DFT results

Calculations on Fm-3m KF(100) on R-3m RbSmSe2(0001), fit 2 with r2SCAN+rVV10 with HSE06 band edges (remark: 4f levels left out) yield a valence-band edge of KF above that of RbSmSe2 of -4.92 eV and a conduction-band edge of KF above that of RbSmSe2 of 0.966 eV.
With r2SCAN+rVV10, we obtain for a film of hexagonal Mg(10-11) on orthorhombic Ca2Si(001) a minimum interfacial distance of 2.81 angstrom and an interface dipole Δ of 1.49 eV.
Calculations on P21/c LaTaO4(100) on Pnma YScO3(001), fit 2 with r2SCAN+rVV10 with HSE06 band edges yield a valence-band edge of LaTaO4 above that of YScO3 of -1.53 eV and a conduction-band edge of LaTaO4 above that of YScO3 of -2.83 eV.
Calculations on MgCdZn2S4 (I-4) with r²SCAN yield a ΔH_f of -1.09 eV per atom.
Calculations on Ccce AuSn4(001) on Fm-3m K2PdCl6(111) with r2SCAN+rVV10 (remark: this method failed a lab check: work of separation) yield a work of interfacial separation of 0.706 J/m².
With r2SCAN+rVV10 with HSE06 band edges, we obtain for cubic ZnS(110) on orthorhombic PtO2(110) a valence-band edge of ZnS above that of PtO2 of -0.531 eV and a conduction-band edge of ZnS above that of PtO2 of 0.760 eV.
Calculations on a film of cubic SrF2(110) on orthorhombic Sr2Ta2O7(010) with r2SCAN+rVV10 yield a work of interfacial separation of 1.46 J/m², a minimum interfacial distance of 2.48 angstrom and an interface dipole Δ of -1.52 eV.
Calculations on tetragonal BaSrTi2O6(100) [perovskite (110)] on rhombohedral BiFeO3(11-20) with r2SCAN+rVV10 with HSE06 band edges yield a valence-band edge of BaSrTi2O6 above that of BiFeO3 of -0.337 eV and a conduction-band edge of BaSrTi2O6 above that of BiFeO3 of -0.412 eV.
Calculations on a film of face-centered cubic Al(111) on hexagonal Nb2AlC(0001) with r2SCAN+rVV10 yield a work of interfacial separation of 4.04 J/m², a minimum interfacial distance of 2.64 angstrom and a work function difference (Al minus Nb2AlC) of -0.764 eV.
Calculations on monolayer MoSSe (S side down) on Td-MoTe2 with r2SCAN+rVV10 with HSE06 band edges (remark: this method failed a lab check: a barrier's change between two contacts, against spectra) yield a Φ_Bn of 0.401 eV and a Φ_Bp of 1.55 eV.
With r2SCAN+rVV10, we obtain for a film of cubic LaSe(100) on rhombohedral BaSiF6(10-10) a minimum interfacial distance of 2.67 angstrom and an interface dipole Δ of 0.0601 eV.
With r2SCAN+rVV10, we obtain for a film of cubic Laves phase YRh2(111) on hexagonal Nb2GaC(0001) a work of interfacial separation of 3.79 J/m², a minimum interfacial distance of 2.64 angstrom and a work function difference (YRh2 minus Nb2GaC) of -1.44 eV.
With r2SCAN+rVV10, we obtain for Cu(001) deposited on Ta2O5(110) (remark: this method failed a lab check: a work of adhesion's change between two substrates) a work of separation (WoS) of 1.14 J/m², a work of adhesion W_ad (at most 2γ_metal) of 1.14 J/m² and a wetting angle θ of 116 deg.
Calculations on MoRe deposited on amorphous Al2O3 with r²SCAN (remark: a learned potential made the glass; this method failed a lab check: effective work function on HfO₂) yield an effective work function of the metal on the dielectric of 4.10 eV.
With r2SCAN+rVV10 with HSE06 band edges, we obtain for Au(111) deposited on baddeleyite-type HfO2(−111) a Φ_Bn of 2.43 eV. Experiment gives Au on HfO2 a Schottky barrier for electrons of 3.7 eV (ALD film on (100) Si, internal photoemission).
Calculations on a film of cubic KCl(100) on rhombohedral Al2O3(01-12) with r2SCAN+rVV10 yield a work of interfacial separation of 0.422 J/m², a minimum interfacial distance of 2.47 angstrom and an interface dipole Δ of -1.59 eV.
Calculations on Fddd Ag2SO4(001) on P-3m1 Mg3Nb6O11(0001) with r2SCAN+rVV10 with HSE06 band edges yield a valence-band edge of Ag2SO4 above that of Mg3Nb6O11 of -0.847 eV and a conduction-band edge of Ag2SO4 above that of Mg3Nb6O11 of 1.13 eV.
Calculations on a film of hexagonal CdS(10-10) on TiO2(110) [P42/mnm] with r2SCAN+rVV10 yield a work of interfacial separation of 0.906 J/m², a minimum interfacial distance of 2.23 angstrom and an interface dipole Δ of 0.0816 eV.
Calculations on a film of orthorhombic CuTe(001) on orthorhombic Bi2GeO5(100), fit 2 with r2SCAN+rVV10 yield a minimum interfacial distance of 3.25 angstrom and an interface dipole Δ of -0.298 eV.
Calculations on a (1 3 1)-oriented surface of Cu5Au (No. 65) with r²SCAN yield an E_surf of 1.38 J/m².
Calculations on TaSi2/Ge(110) with r²SCAN yield an interface energy of 1.34 J/m².
Calculations on Sr2YTaO6 (P21/c) with r²SCAN yield a r2SCAN work of adhesion to Al(001) of 1.06 J/m², an interface energy γ_int with the (001) face of aluminum from r²SCAN of 1.29 J/m² and a r2SCAN wetting ratio with Al(001) of 0.50.
With r2SCAN+rVV10, we obtain for a film of body-centered cubic Na(110) on cubic CoAl(111), fit 4 a work of interfacial separation of 1.52 J/m², a minimum interfacial distance of 2.64 angstrom and a work function difference (Na minus CoAl) of -1.53 eV.
With r2SCAN+rVV10, we obtain for P63/mmc Cr2AlC(0001) on Im-3m W(111) a work of interfacial separation of 4.94 J/m², a minimum interfacial distance of 2.22 angstrom and a work function difference (Cr2AlC minus W) of 0.370 eV.